{"formula": "the aqueous cleavage of the Si-N bond of Si(OH)3-NH2 (a cluster model of silicon nitride) by water", "case": "2 further explicit waters, in pure water, associative path", "xc": "LC-ωPBE-D3(BJ)/SMD//B3LYP-D4", "remark": "this method missed its lab check; ωB97M-V's Si-N barriers are far below those from measured etch rates", "Gibbs free energy barrier at 25 °C (largest rise from the reactants or any preceding minimum) [kJ mol⁻¹]": 54.8, "common logarithm of the transition-state theory (TST) rate per bond per second in pure water at 25 °C": 3.2}
{"formula": "HF attack on Si(OH)3-OH in water with cleavage of the Si-O bond", "case": "3 additional explicit water molecules, 1 M etchant, associative pathway, not the lowest path found", "xc": "ωB97M-V/SMD//B3LYP-D4", "remark": "this method missed its lab check", "Gibbs free energy barrier at 25 °C (largest rise from the reactants or any preceding minimum) [kJ mol⁻¹]": 65.9}
{"formula": "aqueous cleavage of the Si-Cl bond of Si(SiH3)3-Cl (a cluster model of silicon after a halogen's etch) by water (helped by F⁻)", "case": "adduct-free direct pathway, 1 M etchant, 3 added explicit waters", "xc": "ωB97M-V/SMD//B3LYP-D4", "remark": "this method missed its lab check; rough, as its top isn't a saddle", "Gibbs energy of activation at 25 °C taken as the largest increase from the reactants or any preceding minimum on or off the reaction path [kJ mol⁻¹]": 63.0, "log10 of the pseudo-first-order Eyring rate constant per bond in s⁻¹ at 25 °C and 1 mol/L etchant": 1.7, "per-bond log_10(k_TST/L mol⁻¹ s⁻¹) at 25 °C in the dilute limit": 6.5}
{"formula": "cleavage of the Si-N bond in Si(NH2)F2-NH2 (a Si3N4 model cluster) by aqueous F⁻", "case": "explicit solvation by 3 further H2O, 1 mol dm⁻³ etchant, by an associative mechanism", "xc": "ωB97M-V/SMD//B3LYP-D4", "remark": "this method missed its lab check; ωB97M-V's Si-N barriers are far below those from measured etch rates", "Gibbs free energy barrier at 25 °C (largest rise from the reactants or any preceding minimum) [kJ mol⁻¹]": 53.1, "log10 of the pseudo-first-order Eyring rate constant per bond in s⁻¹ at 25 °C and 1 mol/L etchant": 3.5, "per-bond log_10(k_TST/L mol⁻¹ s⁻¹) at 25 °C in the dilute limit": 3.5}
{"formula": "the aqueous cleavage of the Si-O bond of Si(OSiH3)(OH)F-OSiH3 (a cluster model of SiO2) by water (helped by H3PO4)", "case": "3 further explicit waters, etchant at 1 mol/L, associative path", "xc": "ωB97M-V/C-PCM//B3LYP-D4", "remark": "this method missed its lab check", "Gibbs free energy barrier at 25 °C (largest rise from the reactants or any preceding minimum) [kJ mol⁻¹]": 70.5, "log10 of the pseudo-first-order Eyring rate constant per bond in s⁻¹ at 25 °C and 1 mol/L etchant": 0.4}
{"formula": "breaking of the silicon-silicon bond in Si(SiH3)2(OH)-SiH3 (a molecular model of silicon) by HF under aqueous conditions", "case": "explicit solvation by 4 further H2O, 1 mol dm⁻³ etchant, by an associative mechanism", "xc": "r²SCAN-D4/SMD//B3LYP-D4", "remark": "this method missed its lab check", "Gibbs free energy barrier at 25 °C (largest rise from the reactants or any preceding minimum) [kJ mol⁻¹]": 90.7, "log10 of the pseudo-first-order Eyring rate constant per bond in s⁻¹ at 25 °C and 1 mol/L etchant": -3.1}
{"formula": "the aqueous cleavage of the Si-N bond of Si(NH2)2F-NH2 (a cluster model of silicon nitride) by HF", "case": "3 further explicit waters, etchant at 1 mol/L, associative path", "xc": "ωB97M-V/C-PCM//B3LYP-D4", "remark": "this method missed its lab check; ωB97M-V's Si-N barriers are far below those from measured etch rates", "Gibbs free energy barrier at 25 °C (largest rise from the reactants or any preceding minimum) [kJ mol⁻¹]": 30.6, "log10 of the pseudo-first-order Eyring rate constant per bond in s⁻¹ at 25 °C and 1 mol/L etchant": 7.4}
{"formula": "the aqueous cleavage of the Si-O bond of Si(CH3)2F-OSiH3 (a cluster model of a low-k organosilicate) by OH⁻", "case": "3 further explicit waters, etchant at 1 mol/L, associative path", "xc": "LC-ωPBE-D3(BJ)/SMD//B3LYP-D4", "remark": "this method missed its lab check", "Gibbs free energy barrier at 25 °C (largest rise from the reactants or any preceding minimum) [kJ mol⁻¹]": 56.5, "log10 of the pseudo-first-order Eyring rate constant per bond in s⁻¹ at 25 °C and 1 mol/L etchant": 2.9}
{"formula": "the aqueous cleavage of the Si-N bond of Si(CH3)(NH2)2-NHSiH3 (a cluster model of SiCN) by OH⁻", "case": "3 further explicit waters, etchant at 1 mol/L, an alternative to the lowest path found, associative path", "xc": "LC-ωPBE-D3(BJ)/SMD//B3LYP-D4", "remark": "this method missed its lab check; ωB97M-V's Si-N barriers are far below those from measured etch rates", "Gibbs free energy barrier at 25 °C (largest rise from the reactants or any preceding minimum) [kJ mol⁻¹]": 79.1}
{"formula": "aqueous cleavage of the B-O bond of [BF3-OH]⁻ by HF with H3O⁺", "case": "adduct-free direct pathway, 1 M etchant as a preformed complex, 3 added explicit waters", "xc": "ωB97M-V/SMD//B3LYP-D4", "remark": "this method missed its lab check", "Gibbs free energy barrier at 25 °C (largest rise from the reactants or any preceding minimum) [kJ mol⁻¹]": 75.2, "log10 k (Eyring, per bond, k in s⁻¹, 25 °C, 1 M preassociated etchant)": -0.4}
{"formula": "the aqueous cleavage of the Si-C bond of Si(OH)3-CH2SiH3 (a cluster model of SiC or SiCO) by HF with H3O⁺", "case": "3 further explicit waters, etchant at 1 mol/L, its parts already together, an alternative to the lowest path found, direct path with no adduct", "xc": "PBE0-D3(BJ)/SMD//B3LYP-D4", "remark": "this method missed its lab check", "Gibbs free energy barrier at 25 °C (largest rise from the reactants or any preceding minimum) [kJ mol⁻¹]": 145.1}
{"formula": "the aqueous cleavage of the B-O bond of BF2-OSi(OH)3 (a cluster model of borosilicate glass) by OH⁻", "case": "3 further explicit waters, etchant at 1 mol/L, an alternative to the lowest path found, associative path", "xc": "DLPNO-CCSD(T)/CBS//B3LYP-D4 plus ωB97M-V/SMD solvation", "remark": "this method missed its lab check; rough, as a constrained structure stands in for a saddle", "Gibbs free energy barrier at 25 °C (largest rise from the reactants or any preceding minimum) [kJ mol⁻¹]": 104.3}
{"formula": "wet-chemical Si-H bond oxidation by aqueous HOCl in a SiH(SiH3)2-H cluster representing silicon", "case": "one-step oxidation, [etchant] = 1 M, 3 extra explicit H2O", "xc": "ωB97M-V/C-PCM//B3LYP-D4", "remark": "this method missed its lab check; B3LYP-D4 and ωB97M-V disagree, so the saddle may be misplaced", "Gibbs free energy barrier at 25 °C (largest rise from the reactants or any preceding minimum) [kJ mol⁻¹]": 152.6, "log10 of the pseudo-first-order Eyring rate constant per bond in s⁻¹ at 25 °C and 1 mol/L etchant": -13.9}
{"formula": "aqueous cleavage of the Si-Si bond of SiH(OH)-SiH2 in the ring SiH(OH)(SiH2)3 (a cluster model of amorphous silicon) by OH⁻", "case": "3 additional explicit water molecules, 1 M etchant, direct pathway without an adduct, not the lowest path found", "xc": "PBE0-D3(BJ)/SMD//B3LYP-D4", "remark": "this method missed its lab check", "Gibbs free energy barrier at 25 °C (largest rise from the reactants or any preceding minimum) [kJ mol⁻¹]": 61.7}
{"formula": "aqueous cleavage of the Si-H bond of Si(OSiH3)3-H (a cluster model of silicon's native oxide) by water (helped by H3PO4)", "case": "explicit solvation by 3 further H2O, 1 mol dm⁻³ etchant, by an associative mechanism", "xc": "ωB97M-V/C-PCM//B3LYP-D4", "remark": "this method missed its lab check", "Gibbs free energy barrier at 25 °C (largest rise from the reactants or any preceding minimum) [kJ mol⁻¹]": 112.8, "log10 of the pseudo-first-order Eyring rate constant per bond in s⁻¹ at 25 °C and 1 mol/L etchant": -7.0}
{"formula": "Si–Si bond oxidation by H2O2 in the presence of HF in water (SiH2(SiH3)-SiH3 cluster model of Si)", "case": "1 mol dm⁻³ preassociated etchant, 3 further water molecules treated explicitly, oxidation in one elementary step", "xc": "r²SCAN-D4/SMD//B3LYP-D4", "remark": "this method missed its lab check", "Gibbs free energy barrier at 25 °C (largest rise from the reactants or any preceding minimum) [kJ mol⁻¹]": 80.7, "log10 k (Eyring, per bond, k in s⁻¹, 25 °C, 1 M preassociated etchant)": -1.3}
{"formula": "neutral Si–N hydrolysis of Si(NH2)2F-NHSiH3 (Si3N4 cluster model) in water", "case": "associative reaction in pure water with 6 more waters included explicitly, alternative to the lowest route found", "xc": "ωB97M-V/C-PCM//B3LYP-D4", "remark": "this method missed its lab check; ωB97M-V's Si-N barriers are far below those from measured etch rates", "Gibbs free energy barrier at 25 °C (largest rise from the reactants or any preceding minimum) [kJ mol⁻¹]": 65.1}
{"formula": "aqueous-phase Si–N bond breaking by H2SO4 in silicon nitride modeled by the Si(NHSiH3)2F-NHSiH3 cluster", "case": "3 further explicit waters, etchant at 1 mol/L, its parts already together, a second alternative to the lowest path found, associative path", "xc": "ωB97M-V/SMD//B3LYP-D4", "remark": "this method missed its lab check; rough, as a constrained structure stands in for a saddle; ωB97M-V's Si-N barriers are far below those from measured etch rates", "Gibbs free energy barrier at 25 °C (largest rise from the reactants or any preceding minimum) [kJ mol⁻¹]": 41.6}
{"formula": "aqueous InCl2(H2O)-NH2 + HF reaction (In–N cleavage, InN cluster model)", "case": "plus 3 explicit H2O, etchant conc. 1 M, route beginning with attachment of the incoming group to the metal", "xc": "r²SCAN-D4/SMD//B3LYP-D4", "remark": "this method missed its lab check; the metal has fewer neighbors than in many solids, so may react far more easily than its film; the metal may hold too few waters; ωB97M-V's barriers on metals are below measured ones", "Gibbs free energy barrier at 25 °C (largest rise from the reactants or any preceding minimum) [kJ mol⁻¹]": 59.6, "log10 of the pseudo-first-order Eyring rate constant per bond in s⁻¹ at 25 °C and 1 mol/L etchant": 2.4}
{"formula": "breaking of the silicon-silicon bond in Si(OH)3-SiH2OH (a molecular model of silicon) by HF under aqueous conditions", "case": "explicit solvation by 3 further H2O, 1 mol dm⁻³ etchant, by an associative mechanism", "xc": "LC-ωPBE-D3(BJ)/SMD//B3LYP-D4", "remark": "this method missed its lab check", "Gibbs free energy barrier at 25 °C (largest rise from the reactants or any preceding minimum) [kJ mol⁻¹]": 98.5, "log10 of the pseudo-first-order Eyring rate constant per bond in s⁻¹ at 25 °C and 1 mol/L etchant": -4.5}
{"formula": "aqueous-phase reaction of F⁻ with the hafnium silicate model cluster Si(OH)3–OHf(OH)3 that breaks the Si–O bond", "case": "3 additional explicit water molecules, 1 M etchant, associative pathway, not the lowest path found", "xc": "r²SCAN-D4/SMD//B3LYP-D4", "remark": "this method missed its lab check; the metal has fewer neighbors than in many solids, so may react far more easily than its film; the metal may hold too few waters; forms with a further bridge, which can be much lower, were left out", "Gibbs free energy barrier at 25 °C (largest rise from the reactants or any preceding minimum) [kJ mol⁻¹]": 55.2}
{"formula": "Ti–O bond-breaking step in the wet etching of TiO2 (modeled by the Ti(OH)3-OTi(OH)3 cluster) by aqueous HO2⁻ with retention of the etchant's O–O bond", "case": "3 addl. explicit H2O, 1 M etchant, alt. path (not lowest found), ligand association at the metal first", "xc": "r²SCAN-D4/SMD//B3LYP-D4", "remark": "this method missed its lab check; the metal has fewer neighbors than in many solids, so may react far more easily than its film; the metal may hold too few waters; ωB97M-V's barriers on metals are below measured ones; forms with a further bridge, which can be much lower, were left out", "Gibbs free energy barrier at 25 °C (largest rise from the reactants or any preceding minimum) [kJ mol⁻¹]": 66.1}
{"formula": "aqueous cleavage of the Si-N bond of Si(NHSiH3)3-NH2 (a cluster model of silicon nitride) by HO2⁻ (keeping its O-O bond)", "case": "3 additional explicit water molecules, 1 M etchant, associative pathway, not the lowest path found", "xc": "ωB97M-V/SMD//B3LYP-D4", "remark": "this method missed its lab check; ωB97M-V's Si-N barriers are far below those from measured etch rates", "Gibbs free energy barrier at 25 °C (largest rise from the reactants or any preceding minimum) [kJ mol⁻¹]": 53.0}
{"formula": "SiO2 etching by aqueous OH⁻ plus N(CH3)4⁺ (cluster Si(OSiH3)2F-OSiH3, Si-O bond broken)", "case": "associative route in 1 M pre-associated etchant with 3 extra explicit solvent waters", "xc": "PBE0-D3(BJ)/SMD//B3LYP-D4", "remark": "this method missed its lab check", "Gibbs free energy barrier at 25 °C (largest rise from the reactants or any preceding minimum) [kJ mol⁻¹]": 43.1, "log10 k (Eyring, per bond, k in s⁻¹, 25 °C, 1 M preassociated etchant)": 5.2}
{"formula": "cleavage of the Ge–O bond by NH3 in water for the Ge(OH)3-OSiH3 cluster model of oxidized SiGe", "case": "3 additional explicit water molecules, 1 M etchant, associative pathway, not the lowest path found", "xc": "ωB97M-V/C-PCM//B3LYP-D4", "remark": "this method missed its lab check", "Gibbs free energy barrier at 25 °C (largest rise from the reactants or any preceding minimum) [kJ mol⁻¹]": 82.2}
{"formula": "the aqueous cleavage of the Ge-O bond of Ge(OH)3-OSiH3 (a cluster model of SiGe's oxide) by HF2⁻", "case": "3 further explicit waters, etchant at 1 mol/L, an alternative to the lowest path found, associative path", "xc": "ωB97M-V/C-PCM//B3LYP-D4", "remark": "this method missed its lab check; the vibrations don't confirm a saddle", "Gibbs free energy barrier at 25 °C (largest rise from the reactants or any preceding minimum) [kJ mol⁻¹]": 28.2}
{"formula": "aqueous cleavage of the Al-F bond of [AlF(H2O)4-F]⁺ by F⁻", "case": "plus 3 explicit H2O, etchant conc. 1 M, route beginning with attachment of the incoming group to the metal", "xc": "ωB97M-V/SMD//B3LYP-D4", "remark": "this method missed its lab check; ωB97M-V's barriers on metals are below measured ones", "Gibbs free energy barrier at 25 °C (largest rise from the reactants or any preceding minimum) [kJ mol⁻¹]": 65.5, "log10 of the pseudo-first-order Eyring rate constant per bond in s⁻¹ at 25 °C and 1 mol/L etchant": 1.3}
{"formula": "wet-chemical Si-H bond oxidation by aqueous H2O2 in a Si(SiH3)2F-H cluster representing silicon", "case": "3 extra explicit H2O, [etchant] = 1 M, multistep oxidation pathway", "xc": "ωB97M-V/C-PCM//B3LYP-D4", "remark": "this method missed its lab check", "Gibbs free energy barrier at 25 °C (largest rise from the reactants or any preceding minimum) [kJ mol⁻¹]": 108.5, "log10 of the pseudo-first-order Eyring rate constant per bond in s⁻¹ at 25 °C and 1 mol/L etchant": -6.2}
{"formula": "aqueous cleavage of the Al-O bond of Al(OH)2(H2O)-OSi(OH)3 (a cluster model of a silicate of Al) by HF2⁻ with NH4⁺", "case": "3 extra explicit H2O, [preassociated etchant] = 1 M, via initial coordination of the entering group to the metal", "xc": "LC-ωPBE-D3(BJ)/SMD//B3LYP-D4", "remark": "this method missed its lab check; the metal has fewer neighbors than in many solids, so may react far more easily than its film; the metal may hold too few waters; ωB97M-V's barriers on metals are below measured ones; forms with a further bridge, which can be much lower, were left out", "Gibbs free energy barrier at 25 °C (largest rise from the reactants or any preceding minimum) [kJ mol⁻¹]": 54.8, "log10 k (Eyring, per bond, k in s⁻¹, 25 °C, 1 M preassociated etchant)": 3.2}
{"formula": "aqueous-phase reaction SiH(GeH3)(SiH3)-SiH3 + HF2⁻ (Si–Si cleavage, SiGe cluster model)", "case": "3 additional explicit water molecules, 1 M etchant, direct pathway without an adduct, not the lowest path found", "xc": "ωB97M-V/C-PCM//B3LYP-D4", "remark": "this method missed its lab check", "Gibbs free energy barrier at 25 °C (largest rise from the reactants or any preceding minimum) [kJ mol⁻¹]": 137.5}
{"formula": "HF-assisted hydrolysis of the Si–O bond in the SiO2 cluster model Si(OH)2F-OSi(OH)3 in aqueous solution", "case": "explicit solvation by 3 further H2O, 1 mol dm⁻³ etchant, by an associative mechanism", "xc": "LC-ωPBE-D3(BJ)/SMD//B3LYP-D4", "remark": "this method missed its lab check", "Gibbs free energy barrier at 25 °C (largest rise from the reactants or any preceding minimum) [kJ mol⁻¹]": 77.8, "log10 of the pseudo-first-order Eyring rate constant per bond in s⁻¹ at 25 °C and 1 mol/L etchant": -0.8}
{"formula": "Y–O bond cleavage in Y(OH)2(H2O)-OY(OH)2(H2O) (a cluster model of Y2O3) by HF2⁻ in aqueous solution", "case": "3 addl. explicit H2O, 1 M etchant, alt. path (not lowest found), ligand association at the metal first", "xc": "r²SCAN-D4/SMD//B3LYP-D4", "remark": "this method missed its lab check; the metal has fewer neighbors than in many solids, so may react far more easily than its film; the metal may hold too few waters; ωB97M-V's barriers on metals are below measured ones; forms with a further bridge, which can be much lower, were left out", "Gibbs free energy barrier at 25 °C (largest rise from the reactants or any preceding minimum) [kJ mol⁻¹]": 42.2}